Computed values

gaseous IrF(CO)2, name: dicarbonylfluoroiridium by binary-encounter-Bethe (BEB) theory on G0W0 levels//ωB97X-D3(BJ) (remark: not checked against measurements) => maximum total electron ionization cross section σ_max 12.8 Å², electron energy E_max at peak ionization cross section 90 eV
amorphous SiO2 capped with amorphous Hf0.5Zr0.5O2, O atom (bonded to 1 Si at 1.60 Å and 1 Hf at 2.00 Å with an angle of 101°; 2.3 Å from the defect's centre; 1.4 Å into the amorphous SiO2 from the interface) at interstitial H (charge -1; 2.5 Å into the amorphous SiO2 from the interface) in a stack by HSE06 ΔSCF (remark: atoms' shifts narrowly missed their lab check; one small model of the interface; includes this model's interface dipole) => O 1s core-level shift with respect to the mean binding energy in the interior of a-Hf0.5Zr0.5O2 without the defect -0.15 eV
short-circuited TiN(111)/Hf0.5Zr0.5O2(001)/TiN(111) capacitor with a polar Pca2_1 film and N-terminated electrodes, 8 cation planes thick, ordered alloy, rock-salt TiN strained to fit the film, abrupt single-domain model, polarization counted from cubic fluorite, with 1/2 H added for each outermost cation at its top interface by PBEsol with a finer k-mesh on r²SCAN+rVV10 geometries (remark: not checked against measurements; an electrode reconstructed) => excess energy of the P↑ state over the P↓ state 0.37 J m-2
monoclinic (P21/c) ZrO2 with Ge on 3.12% of the cation sites and Sn on 3.12% of the cation sites, stress-free, one quasi-random Zr30GeSnO64 cell by LDA (remark: not checked against measurements) => shortest lattice parameter of the pseudocubic cell 5.079 Å, second-longest pseudocubic lattice parameter 5.153 Å, longest edge of the pseudocubic cell 5.259 Å
HZO in #7, scandium substitutional on hafnium, net magnetization 1 μB (q = 0), 0 μB (q = -1) by HISS (remark: the same atoms are lower as another defect; the host also self-traps holes; such barriers missed their lab check, and real ones can be far lower) => hole capture barrier E_b (classical, CCD, initial charge state q = -1) 0.00 eV, hole capture barrier from Marcus theory (initial charge state -1) 0.00 eV
hydrogen interstitial (H_i) in amorphous In-Zn oxide with In:Zn = 5:1, net charge -1, bond lengths: H-Zn 1.74 Å, H-In 2.17/2.36 Å, closest H-O contact: 2.69 Å by r²SCAN (remark: a learned potential made the glass; this method's wavenumbers just missed their lab check) => top harmonic frequency among the H vibrations 1234 1/cm, Bader charge of H -0.50 e
amorphous HfO2 with 6.7 OH per nm², surface Hf atom (bonded to 6 O, and to O of the adsorbate; 3.1 Å below the adsorbate-free surface's top heavy atom) beside intact adsorbed SOCl2, coverage 0.84 per nm² by r²SCAN ΔSCF on r²SCAN+rVV10 geometries (remark: its lab check passed, but had no case like this; one small patch, and a learned potential made the glass; at best metastable, as a reacted form is lower; less sure for a transition metal in a compound) => Hf 4f7/2 core-level shift with respect to the substrate line 0.41 eV, Hf 4f7/2 core-level shift excluding final-state screening, relative to the same line of the substrate 0.27 eV, final-state contribution to the Hf 4f7/2 core-level shift relative to the substrate peak 0.14 eV
SiMe3(NMe2) adsorbed on a free monolayer of MoSe2, molecular adsorption, coverage 0.66 nm⁻² by r²SCAN+rVV10 (remark: not checked against measurements) => adsorption energy (negative if bound) -0.54 eV
rhombohedral BaTiO3 in R3m, interstitial Fe, with the pure elements as reservoirs by rev-vdW-DF2 with HSE06 band edges (remark: a lower state may be missing; not checked against measurements) => formation energy ΔE_f with the Fermi level at the center of the bandgap 1.81 eV, defect charge state q (E_F at midgap) 3 e
interstitial C at the Σ11 symmetric tilt grain boundary (113)[1-10] in CoSi2 with the fluorite (CaF2) structure, solute concentration at the boundary of 1 atom/0.94 nm² by RPBE (remark: not checked against measurements; it's nearly two separate defects in one place; on the faces it's nearly two separate defects; the fracture surfaces are metastable) => Rice-Wang strengthening energy per solute atom (positive = strengthening, negative = embrittling), solute in its most stable site on either fracture surface -1.20 eV
Hf0.5Zr0.5O2:Mg (Pca2₁, 3.12% cation-site substitution, 1.56% of O sites vacant for charge balance), Zr16Hf15MgO63 SQS supercell, one configuration, matched to the polar phase's (001) plane at +3% biaxial strain, own lowest-energy orientation by r²SCAN+rVV10 (remark: not checked against measurements) => shortest lattice parameter of the pseudocubic cell 4.953 Å, second-longest pseudocubic lattice parameter 5.189 Å, longest edge of the pseudocubic cell 5.399 Å
wurtzite-structure AlN containing 8.33 at.% beryllium and 8.33 at.% silicon relative to total cations, zero external stress, single Al40Be4Si4N48 SQS cell, lowest-lying free (unconstrained) switching path found, 48-f.u. cell by HSE06 on r²SCAN+rVV10 geometries => theoretical E_gap (at the transition state) 4.93 eV